First-principles data

With HSE, we obtain for CuGaSTe [No. 9] a calculated minimum direct band gap of 1.645 eV, a hole effective mass (harmonic mean over directions) of 0.318 m_e, a G_Hill of 31.49 GPa, a Young's modulus E in the Hill approximation of 80.94 GPa, a Hill-averaged Poisson ratio of 0.285 and a polycrystalline longitudinal sound velocity of 4.447 km/s.